formula	space group	system	method	remark	result
tetragonal ordered Hf0.8Ti0.2N(110) surface	I4/m, #87	film thickness 14.9 Å	r2SCAN+D3(BJ)	-	vacuum work function 2.75 eV
orthorhombic ZrIrGa2	Cmcm, #63	-	r2SCAN	-	N(E) within ~0.4 eV of EF 0.407 states/eV per atom
orthorhombic CsCaHClF	Pmmm, #47	-	HSE06	-	calculated Eg 4.64 eV
Sn2SiGe3	P1	neutral Si vacancy (next to 2 Ge and 2 Sn), 24-atom cell, from the pure elements	PBEsol	doubtful	E_f 1.27 eV
PuH2	Fm-3m	La substituting for Pu, 1 in 8	r2SCAN	not the ground state	substitutional energy -0.68 eV
TiCrC	R3m	(11-20) surface, 5.9 Å film	WC	doubtful: it includes the strain energy of another functional's geometry	surface energy γ 3.16 J/m^2
hexagonal TaW4N5	P-6m2, #187	V_N⁰ (site 3 of 3), 40-atom cell, μi = μi(pure element)	r2SCAN+SOC	doubtful: it includes the strain energy of another functional's geometry	E_f -0.36 eV
hexagonal La6AlTe2(10-10) surface	P-62m, #189	film thickness 22.4 Å	MS-PBEl	-	vacuum work function 2.80 eV
trigonal Ta3MoGa2C2(11-20) surface	P3m1, #156	film thickness 4.6 Å	HSE06	-	calculated Eg 0.00 eV
tetragonal Mg2CdZn2Se5(100) surface	I-4m2, #119	film thickness 6.2 Å	HSE06	-	ionisation energy 6.16 eV
Ti4Al	Imma	(100) surface, 6.6 Å film	MACE-MPA-0 (machine-learned potential)	-	surface energy γ 1.73 J/m^2
rhombohedral HfTa2Nb2	R-3m, #166	-	PBEsol	-	ΔEf 0.04 eV/atom